First-principles data

polar Pca2₁ phase of Hf0.5Zr0.5O2 with 6.25 cat.% Gd and compensating vacancies on 1.56% of O sites, (111)-oriented film, ε = +1% (biaxial), one Hf15Zr15Gd2O63 special quasirandom structure, monodomain, x1 along the long cell axis, x3 along P referenced to fluorite by r2SCAN (remark: not checked against measurements) => elastic constant C44 81 GPa, elastic constant C55 67 GPa, elastic constant C66 104 GPa
AlRu in No. 221, sheared along [1-11] on (110), cell otherwise free to relax by PBEsol => true (Cauchy) shear stress when sheared by 1.4% 1.38 GPa, true (Cauchy) shear stress when sheared by 3.5% 3.44 GPa, true (Cauchy) shear stress when sheared by 7% 6.85 GPa, true (Cauchy) shear stress when sheared by 10.5% 10.1 GPa, true (Cauchy) shear stress when sheared by 14% 13.1 GPa, true (Cauchy) shear stress when sheared by 17.5% 15.4 GPa
one Y atom on free-standing single-layer h-BN with a tetravacancy (one N and its three neighbours) where O replaces each of the 6 rim atoms by rev-vdW-DF2 on r2SCAN+rVV10 geometries (remark: the same calculation in r2SCAN+rVV10 missed its lab check) => maximum binding energy over all sites, relative to the free atom (positive = bound) 2.03 eV, penetration transition-state energy vs. free atom -1.74 eV, ΔE at the most stable site, relative to an adatom on the defect-free sheet -1.46 eV, energy difference between the penetration transition state and an adatom on the pristine sheet, positive if the transition state is higher -1.17 eV
CH2F2 on 1 ML H-capped Si(111) (one H atop each top Si), molecular adsorption, coverage 0.87 nm⁻² by rev-vdW-DF2//r2SCAN+rVV10 (remark: not checked against measurements) => adsorption energy, negative when adsorption is favourable -0.13 eV
amorphous HfO2 with 6.7 × 10¹⁴ OH cm⁻² originally, after conversion of 1.7 × 10¹⁴ cm⁻² of them to F, reaction OH(surface) + HF(g) → F(surface) + H2O(g), periodic surface cell, 1.20 nm² in area by RPBE//r2SCAN+rVV10 (remark: not checked against measurements; one patch of a glass that a learned potential made) => avg. reaction energy, zero to current coverage -0.69 eV, mean energy of reaction for raising the coverage from 0.8 per nm² to this value -0.59 eV
low-density a-InGaZnO4 (ρ = 5.53 g/cm³), O atom (bonded to 1 In and 2 Ga; 2.76 Å from the defect) (the higher in coupling of 2 such) at an O vacancy holding one H (charge +1; as H on metal; the missing O was bonded to 2 In, 1 Ga and 1 Zn; nearest metals Ga at 1.7 Å, Zn at 2.0 Å, In at 2.6 Å, In at 2.9 Å and Ga at 3.2 Å) by HSE06 on r2SCAN geometries (remark: such values missed their lab check; a learned potential made the glass) => electric quadrupole coupling constant C_Q of the O-17 nucleus 6.34 MHz
gaseous NiCl(NH2)⁺, doublet, cation of: amidochloronickel by B2GP-PLYP-D3(BJ)//ωB97X-D3(BJ) (remark: a ground state's spin is unsure) => electronic energy difference E(quartet) − E(doublet) 0.01 eV
clean (0001) surface of Ru, reaction Cl* + SiH3* → SiH3Cl (ligand's removal by a reducing agent's fragment; following SiH3Cl → SiH3* + Cl*; the grafted Si is bonded to three Ru of the surface), slab model with a 1.01 nm² lateral cell by transition-state theory on r2SCAN+rVV10 (remark: not checked against measurements; other bonds change too; the products lie above the transition state) => lg(k/s⁻¹), path start → TS, at 100 °C 0.6, lg(k/s⁻¹), path start → TS, at 200 °C 3.3, lg(k/s⁻¹), path start → TS, at 300 °C 5.1, lg(k/s⁻¹), path start → TS, at 400 °C 6.3
Al-terminated Al3Ta(110) slab with Zn substituted at one Al site 1.1 Å below the surface by r2SCAN+rVV10 on rescaled rev-vdW-DF2 geometries (remark: the same calculation in rev-vdW-DF2 missed its lab check on pure metals) => formation energy of substitutional Zn on the Al site (referenced to the elemental solids) 0.53 eV, energy of the impurity at this site relative to the same kind of site 4.0 Å deep (negative means more stable here) 0.16 eV
Ti(N(CH3)2)2Cl adsorbed on N/Ti-terminated TiN(100) by rev-vdW-DF2 (remark: this method missed its lab check) => E_form (ref. Ti(s), CH4(g), NH3(g), HCl(g), H2(g)) -0.71 eV
α-cristobalite SiO2(101) with 4.9 single silanols per nm², etch step (*O)2ZrF2 + HCl(g) → (*O)ZrClF2···*OH (HCl adding across the Zr-O back bond; once the site has reacted with 1 HF; Zr in place of the reacting Si atom; the site also has a dative bond to *OH), 1.63 nm² cell by transition-state theory on RPBE//r2SCAN+rVV10 (remark: r2SCAN+rVV10 missed its lab check on barriers) => log₁₀ of the barrier-crossing rate (s⁻¹ per free site) from the gas phase at 250 °C and 1 Torr 0.1, log₁₀ of the barrier-crossing rate (s⁻¹ per free site) from the gas phase at 600 °C and 1 Torr 1.2
amorphous phase of In-Ga-Zn-O with 1:4:1 cation stoichiometry, O atom (bonded to 1 In and 2 Ga; 2.42 Å from the defect) at interstitial H (charge +1; as a hydroxyl; nearest metals In at 2.5 Å, In at 2.7 Å, Ga at 3.0 Å, In at 3.2 Å and In at 3.3 Å) by HSE06 on r2SCAN geometries (remark: such values missed their lab check; a learned potential made the glass) => electric quadrupole coupling constant C_Q of the O-17 nucleus 4.56 MHz